Calculated properties

Task: estimate the TASK on r2SCAN geometries result for S-doped GaAs (F-43m, 8.1×10²⁰ cm⁻³, 3.7% of As sites substituted) (periodic array of neutral dopants, at the undoped r2SCAN lattice, no spin-orbit coupling) (remark: not checked against measurements).
Answer: εF − εc for rigid undoped-host bands at matched electron concentration 0.693 eV and N(EF) of the undoped host with rigid bands filled to the same electron concentration 3.7e+21 per eV per cm³

Task: estimate the r2SCAN ΔSCF on r2SCAN+rVV10 geometries result for a C atom (in CF; bonded to F, and to Ru of the surface) of reacted CF3 (split into CF (on Ru) and 2 × F (on Al and Ru)) on clean RuAl(110) slab (coverage 1.00 per nm²) (remark: not checked against measurements; other products may be lower).
Answer: C 1s chemical shift from carbon bonded to 4 H in the free CH4 molecule, vacuum-referenced by adding the adsorbate-free surface's work function -0.18 eV, initial-state contribution to ΔCEBE(C 1s) w.r.t. C bonded to 4 H in an isolated CH4 molecule, with the work function φ of the adsorbate-free slab added 5.01 eV and core-hole relaxation component of the carbon 1s binding energy shift relative to C bonded to 4 H in an isolated CH4 molecule, vacuum-aligned by adding the work function of the adsorbate-free slab -5.19 eV

Task: estimate the r2SCAN+rVV10 result for a 5-layer stack of BN in Ab Bc Ca Bc Ab stacking (sites lettered from the bottom, anions in capitals) (remark: not checked against measurements).
Answer: ΔV (electrostatic potential averaged over atomic sites, layer 5 − layer 4, counted from the bottom) -143.3 mV and number of electrons transferred per unit area from layer 4 to layer 5 above it 3.27 ×10¹² cm⁻²

Q: What does ωB97M-V//ωB97X-D3(BJ) give for the SiO(OH) + Cl⁻ channel of DEA to gaseous SiOCl(OH) (remark: not checked against measurements)?
A: The 0 K thermochemical threshold energy is 0.94 eV.

Task: estimate the transition-state theory on HSE06-D3(BJ)//r2SCAN+rVV10 result for the reaction Ge2H6 → GeH3* + GeH3* on H/Ge(100)-(2×1) at one H per dimer atom (1.28 nm² cell, gas at 10 Pa) (remark: r2SCAN+rVV10 missed its lab check on sticking probabilities; with estimated vibrations).
Answer: common logarithm of the net per-site reaction rate in s⁻¹ at 150 °C, competition from other reactions ignored -24.6, common logarithm of the net per-site reaction rate in s⁻¹ at 250 °C, competition from other reactions ignored -19.8, common logarithm of the net per-site reaction rate in s⁻¹ at 350 °C, competition from other reactions ignored -16.5 and common logarithm of the net per-site reaction rate in s⁻¹ at 450 °C, competition from other reactions ignored -14.1

Task: estimate the DFT-HSE06 result for an O vacancy in a stack of amorphous SiO2 sandwiched between W(110) electrodes, with an excess of 1.8 O per nm² (1.7 Å from the electrode's outer plane at interface 2, at a site bonded to 1 Si + 2 W, 8.8×10¹³ per cm²) (remark: one site in one model).
Answer: number of electrons the electrode gains from the defect, from Bader analysis 0.51

Task: estimate the r2SCAN+rVV10 result for CF2 adsorbed on bare C54-TiSi2(001) (coverage 0.64 per nm², intact) (remark: a lower site may have been missed; the thin slab distorts; the surface is metastable, as it has a lower form; at best metastable, as a reacted form is lower in r2SCAN+rVV10).
Answer: shortest C_ads–Ti_surf bond distance 2.72 angstrom, shortest F_ads–Ti_surf bond distance 2.37 angstrom, shortest C_ads–Si_surf bond distance 1.92 angstrom and largest C-F bond length change upon adsorption 0.159 angstrom

Q: What does CCSD(T)//ωB97X-D3(BJ) give for the CF2Cl + Br⁻ channel of DEA to gaseous CF2ClBr (remark: not checked against measurements)?
A: The 0 K thermochemical threshold energy is -0.52 eV.

Task: estimate the optB88-vdW//rev-vdW-DF2 result for the reaction BCl2* → BCl* + Cl* on Ru(0001) precovered with 23.6 B per nm² (1.02 nm² cell) (remark: the same calculation in rev-vdW-DF2 missed its lab check on clean surfaces' barriers; the surface itself rearranges; the layer has a lower arrangement that the search missed; the barrier may be too high, as the path starts above the reactants' lowest state; the layer rearranges into a lower form than its reference; the search may have missed a lower arrangement of the layer).
Answer: reverse activation barrier from the separately adsorbed products 1.29 eV

Q: What does LAK + Landauer transport give for the D023 Al3Zr(114) / 7.7 F atoms per nm² / D023 Al3Zr(114) junction (listed from the bottom up, close-packed rows parallel, the two leads aligned) (remark: the same calculation in r2SCAN missed its lab check on sharp joins of pure metals; an idealized interface)?
A: The Sharvin-corrected specific resistance is 2.90 fΩ m², the average reflection probability R is 52.5 % and the Landauer conductance divided by cross-sectional area is 0.1808 ×10¹⁵ S/m².

Q: What does LAK on r2SCAN geometries give for an O atom (bonded to 4 In; 2.71 Å from the defect) at an O vacancy holding one H (charge +1; as H on metal; the missing O was bonded to 3 In; nearest metals In at 2.1 Å, In at 2.3 Å, In at 2.6 Å, In at 2.9 Å and In at 3.3 Å) in amorphous In-Ga-Zn oxide (In:Ga:Zn = 5:1:6) (remark: such values missed their lab check; a learned potential made the glass)?
A: The oxygen-17 quadrupolar coupling C_Q is 2.21 MHz.

Q: What does DFT-PBEsol give for perovskite SrTiO3 with 1 Hf for Ti in 4 formula units ((111) film at 0% biaxial strain, space group P1, pseudocubic axes a ≤ b ≤ c) (remark: the same calculation in r2SCAN+rVV10 missed its lab check; for one orientation of the dopants; the cell is polar, so this may be a frozen ferroelectric's response; r2SCAN+rVV10 missed a lab check of how strain shifts anatase's soft mode; omits the quantum motion that keeps real SrTiO3 non-polar)?
A: The frequency of the a-polarised soft phonon is 90 1/cm, the frequency of the b-polarised soft phonon is 92 1/cm, the polar soft-mode frequency ωSM along c is 52 1/cm, the soft-mode dielectric strength normalised to the sum over all polar phonons (E ∥ a) is 0.13, the b-axis soft-mode contribution normalized to the b-axis ionic dielectric constant is 0.19 and the proportion of the ionic dielectric response along c arising from the soft phonon is 0.13.

Q: What does ωB97X-D3(BJ) give for the gas-phase reaction Ru(C6H6) + Si(NH2)4 → RuH(NHSi(NH2)3)(C6H6) (second reactant: a molecular model of an amino group; surface modeled: silicon nitride) (remark: the new group bends back onto the metal, which a surface may not allow)?
A: The H···N distance for the cleaved bond in the product is 2.54 angstrom, the Mayer bond index for the cleaved H-N bond in the product is 0.00, the length of the newly formed Ru–H bond in the product is 1.60 angstrom, the product Mayer bond order for the newly created Ru–H bond is 0.88, the length of the newly formed Ru–N bond in the product is 2.10 angstrom and the product Mayer bond order for the newly created Ru–N bond is 0.66.

Q: What does ωB97M-V//r2SCAN+rVV10 give for AlMeCl2 adsorbed on Si0.5Ge0.5(100)-(2×1), with one H on each dimer atom (coverage 0.82 per nm², intact) (remark: not checked against measurements; one random arrangement of the alloy; counts from the monomer, though the vapour can be largely dimers)?
A: The binding energy to the surface (negative if bound) is -0.80 eV.

Task: estimate the LAK on r2SCAN geometries result for a Zn atom (bonded to 5 O; 3.86 Å from the defect) at an O vacancy (charge 0; the missing O was bonded to 3 In and 1 Ga; nearest metals In at 1.7 Å, Ga at 1.7 Å, In at 2.6 Å, In at 2.8 Å and In at 3.5 Å) in amorphous 3:1:1 indium-gallium-zinc oxide (remark: such values missed their lab check; a learned potential made the glass).
Answer: ⁶⁷Zn NQCC (C_Q) -25.1 MHz

Q: What does r2SCAN molecular dynamics give for one impact of a neutral 6.8 eV Xe atom on clean Pt(111) surface (incident at 45° from the normal, on a line that passes 0.89 Å from Pt at the top and 1.11 Å from Pt at the top, slab at 0 K, depths below the host's highest atom, negative above it) (remark: one trajectory, not a mean)?
A: The distance between the projectile and the closest atom at time 118.7 fs is 2.12 angstrom, the distance between the projectile and the closest atom at time 141.7 fs is 2.46 angstrom, the distance between the projectile and the closest atom at time 200.7 fs is 3.55 angstrom, the distance between the projectile and the closest atom at time 229.4 fs is 3.74 angstrom, the distance between the projectile and the closest atom at time 258.1 fs is 4.02 angstrom and the distance between the projectile and the closest atom at time 315.9 fs is 4.83 angstrom.